The (10-10) surface of NbMnAs (P-62m) (11.1 Å film) was studied in PET-OMat-S (machine-learned potential) (remark: not the ground state), where its surface energy equals 1.7 J/m².

A freestanding sheet of VSCl (C2/m, No. 12) (thickness of 2 layers) was studied in rVV10, where its cleavage energy equals 0.4 J/m².

Within hybrid DFT (HSE06), the neutral point defect Al_P (next to 4 In) in In₆AlP₂As₅ (Cm, No. 8) (42 atoms per supercell) (remark: doubtful: the cell isn't fully relaxed) is found to have a calculated gap between filled and empty levels of 0.000 eV, a net spin moment of the cell of 1 μB and a largest spin moment on one atom of 0.153 μB.

HfPt₃Pd₄ (0 1 0) (Immm, No. 71) (4.0 Å thick) was studied in DFT (r2SCAN), where its mean distance to the nearest neighbour equals 2.663 Å, its distance between the film's outermost nuclei equals 2.431 Å and its shortest distance between two atoms equals 2.589 Å.